Simulation summary

GGA-PBEsol predicts that the point defect F$_{\mathrm{i}}$ in fcc silver (in the lowest form on its migration path) (remark: this method missed its lab check) has a relaxation volume ΔV$_{rel}$ of 16.9 Å^3.
r2SCAN meta-GGA predicts that C migration by the interstitial mechanism in OsAl (space group Pm-3m) (at the highest saddle for diffusion in three dimensions, C next to 2 Os and 2 Al) (remark: rough, from a coarse k-mesh) has a relaxation volume ΔV$_{rel}$ of 10.7 Å^3.